DFT results

We ran r2SCAN+U on monoclinic Mg2FeWO6 in P21/c, No. 14 and found that its elastic stiffness C11 is 256 GPa, its elastic stiffness C12 is 123 GPa, its elastic stiffness C13 is 93.6 GPa, its elastic stiffness C22 is 330 GPa, its elastic stiffness C23 is 104 GPa and its elastic stiffness C33 is 167 GPa.
We ran r2SCAN on the Mössbauer signal from 121Sb nuclei in tetragonal YPd14Sb in P4/mmm, No. 123 and found that its chemical isomer shift of antimony with respect to InSb is 1.73 mm/s, its Mössbauer quadrupole coupling of antimony is 1.27 mm/s, its EFG V_zz (Sb) is -2.91 ×10²¹ V/m² and its electric field gradient asymmetry η at the antimony nucleus is 0.00.
When triclinic PdAg4Au7 in P-1, No. 2 is calculated with r2SCAN, the ω_p is 6.50 eV, the root-mean-square Fermi velocity is 10.5 ×10⁵ m/s, the ρ_0 × λ is 12.8 ×10⁻¹⁶ Ω m², the plasma frequency along the direction where it is lowest is 5.73 eV, the maximum plasma frequency is 7.19 eV and the ρλ product along the best axis is 10.7 ×10⁻¹⁶ Ω m².
We ran r2SCAN on tetragonal Ba2Au4GaSn3 in P-4m2, No. 115 and found that its electronic density of states at the Fermi level N(E_F) is 0.44 per eV per atom.
We ran r2SCAN on orthorhombic V2Mn3Ga in Cmmm, No. 65 and found that its mean Bader effective charge Q_B of V is 0.59 e, its mean Bader effective charge Q_B of Mn is -0.22 e and its mean Bader effective charge Q_B of Ga is -0.52 e.
We ran r2SCAN on trigonal ZrTi3In2N2 in P3m1, No. 156 and found that its formation energy is -1.19 eV/atom.
When monoclinic Ag3Zn in C2/m, No. 12 is calculated with r2SCAN, the n(Ag 4d) per atom summed over filled states is 9.9, the silver 4d band centre (filled states only, Fermi level at zero) is -5.00 eV, the n(Zn 3d) per atom summed over filled states is 10 and the zinc 3d band centre (filled states only, Fermi level at zero) is -7.68 eV.
We ran r2SCAN on tetragonal Sc2IrAgC in P4/mmm, No. 123 and found that its average volume per atom is 16.4 Å^3/atom.